Task: estimate the HSE06 on r²SCAN geometries result for an O atom (bonded to 2 In and 2 Ga; 2.40 Å from the defect) at an O vacancy with one H 2.7 Å away (charge -1; as H on metal; the missing O was bonded to 1 In and 2 Ga; the metals nearest to the vacant site are Ga at 0.8 Å, In at 2.3 Å, Ga at 2.8 Å, Ga at 3.2 Å and Ga at 3.5 Å) in a-In-Ga-O (cation ratio In:Ga = 1:2) (remark: such values missed their lab check; a learned potential made the glass; metals trap two of the electrons, and in HSE06 such forms are almost never as stable as charge +1).
Answer: ¹⁷O quadrupole coupling constant (C_Q) 2.51 MHz

Q: What does r²SCAN give for Si on C's site next to interstitial N in 4H-SiC [P63mc] (4H polytype, charge +1, C1 symmetry)?
A: The average distance between the defect N atom and 3 neighboring Si atoms is 1.687 Å and the total spin moment m_spin is 0 μ_B.

Task: estimate the HSE result for Ca on Zr's site next to N on O's site in monoclinic ZrO2 [P21/c] (charge +2, spin 1/2, on the O site with 3 Zr at a mean 2.09 Å, about C1 symmetry).
Answer: net unpaired spin on all calcium atoms combined 0.00 electrons, net unpaired spin on all nitrogen atoms combined 0.65 electrons, net unpaired spin on all oxygen atoms combined 0.33 electrons and net unpaired spin on all zirconium atoms combined 0.02 electrons

Q: What does ωB97M-V/C-PCM//B3LYP-D4 give for the aqueous cleavage of the Y-O bond of YF2(H2O)-OY(OH)2(H2O) (a cluster model of Y2O3) by H3PO4 (3 further explicit waters, etchant at 1 mol/L, a path on which the metal first binds the new group) (remark: this method missed its lab check; includes the metal's uptake of water; the metal may hold too few waters; forms with a further bridge, which can be much lower, were left out)?
A: The ΔG of the reactant complex vs. separated reactants (25 °C) is -172.5 kJ mol⁻¹, the G_rel of the 1st TS (forming Y–O bond, 25 °C, zero at separated reactants) is -174.0 kJ mol⁻¹, the Gibbs energy change at 25 °C from the separated reactants to the first intermediate (bond uncleaved, metal bearing a new group other than water) is -227.0 kJ mol⁻¹, the G_rel(TS2) at 25 °C (Y–O bond making, isolated reactants = 0) is -218.3 kJ mol⁻¹, the ΔG(separated reactants → Int2) at 25 °C, with the bond still intact and a new ligand other than water on the metal is -242.4 kJ mol⁻¹ and the Gibbs free energy change from the separated reactants to the product complex at 25 °C is -178.7 kJ mol⁻¹.